CaVBr5Cl (space group P1, #1) / rVV10 / ΔEf -1.56 eV per atom
Ta4GaZnC2 (space group P-6m2) / r2SCAN+D3(BJ)-ATM+SOC / ΔEf -0.54 eV per atom
Al4AuCu (space group I422, #97) / SOGGA11 / ΔEf -0.27 eV per atom
Sr3PtO4 (space group I4/mmm, #139) / HSE06 (remark: doubtful: two programs disagree under PBEsol) / ΔEf -2.22 eV per atom